Calculated properties

| crystal | symmetry | system | theory | result | experiment |
|---|---|---|---|---|---|
| AuSbO4 | P2/m | - | r²SCAN+rVV10 | E_f -0.9 eV atom⁻¹ | - |
| Zr-Ir-Zn compound ZrIr2Zn | No. 63 | - | r2SCAN | E_f -0.7 eV atom⁻¹ | - |
| CsH | Pm-3m | - | r²SCAN+rVV10 | E_f -0.3 eV atom⁻¹ | CsH (NaCl type, Fm-3m): formation enthalpy = -49.9 kJ/mol (298 K) |
| InS6Sb3 | No. 36 | - | G0W0 from r²SCAN, before the exciton | theoretical Eg (G0W0, no excitonic correction) 2.15 eV | - |
| Ni-Pd-Pt compound Ni2Pd4Pt3 | No. 65 | - | r2SCAN | E_f -0.1 eV atom⁻¹ | - |
| Al4CsCuGe4S12Zn | No. 82 | - | r²SCAN+rVV10 | volume 22 A^3/atom | - |
| nickel zirconium silicide (Ni2ZrSi) | No. 194 | - | r2SCAN | volume 14 A^3/atom | - |
| CsMgSiTe3 | No. 162 | (0001)-oriented surface | HSE06, as a correction to r²SCAN+rVV10 | ionization energy (HSE06) 2.18 eV; hybrid-functional (HSE06) electron affinity at the most stable facet -0.37 eV | - |